crystal & symmetry & theory & result & experiment \\
\hline
UNi & I2$_1$3 & r²SCAN & mass density 15.42 g/cm^3; ΔE vs. competing phases 45 meV atom⁻¹; cohesive energy per atom 5.31 eV per atom; density of states at the Fermi level 0.91 per eV per atom & - \\
LiMg$_8$Ge$_4$ & Pm$\bar{3}$m & r²SCAN+rVV10 & mass density 3.09 g/cm^3; ΔE vs. competing phases 60 meV atom⁻¹; cohesive energy per atom 2.77 eV per atom; density of states at the Fermi level 0.22 per eV per atom & - \\
Fe2Ge3O8 & P43212 & r²SCAN+U & mass density 5.30 g/cm^3; ΔE vs. competing phases 35 meV atom⁻¹ & - \\
Pu$_{11}$Ru$_4$Sn$_9$ & Cmmm & r²SCAN & mass density 11.80 g/cm^3; ΔE vs. competing phases 0 meV atom⁻¹; cohesive energy per atom 4.28 eV per atom; density of states at the Fermi level 1.23 per eV per atom & - \\
AlGeTe & R$\bar{3}$m & r²SCAN & mass density 4.33 g/cm^3; ΔE vs. competing phases -39 meV atom⁻¹; cohesive energy per atom 3.60 eV per atom & - \\
Ti$_5$VRh$_6$ & Immm & r²SCAN & mass density 8.61 g/cm^3; ΔE vs. competing phases -2 meV atom⁻¹; cohesive energy per atom 5.84 eV per atom; density of states at the Fermi level 0.59 per eV per atom & - \\
MoSn2 & P6222 & r²SCAN & mass density 8.86 g/cm^3; ΔE vs. competing phases 61 meV atom⁻¹; cohesive energy per atom 3.99 eV per atom; density of states at the Fermi level 0.40 per eV per atom & - \\
GdCl3 & C2/m & r²SCAN+rVV10 & mass density 3.55 g/cm^3; ΔE vs. competing phases 66 meV atom⁻¹; cohesive energy per atom 4.68 eV per atom & GdCl3 (hexagonal, P63/m): density 4.52 g/cm³ (273 K) \\
CrO$_3$ & Ama2 & r²SCAN & mass density 2.82 g/cm^3; ΔE vs. competing phases 38 meV atom⁻¹; cohesive energy per atom 4.64 eV per atom & density 2.74 g/cm³, cohesive energy 1733.6 kJ/mol (298 K) \\
La3PtCl3 & #214 & r²SCAN+rVV10 & mass density 5.63 g/cm^3; ΔE vs. competing phases 15 meV atom⁻¹; cohesive energy per atom 5.28 eV per atom; density of states at the Fermi level 0.59 per eV per atom & - \\
K$_2$SnO$_3$ & Pnma & r²SCAN & mass density 3.88 g/cm^3; ΔE vs. competing phases -22 meV atom⁻¹; cohesive energy per atom 4.03 eV per atom & density 3.83 g/cm³ (X-ray density, X-ray diffraction) \\
Tl$_4$GeS$_4$ & Cc & r²SCAN & mass density 6.54 g/cm^3; ΔE vs. competing phases -27 meV atom⁻¹; cohesive energy per atom 3.17 eV per atom & Tl4GeS4 (monoclinic): density 6.74 g/cm³ (directly measured density) \\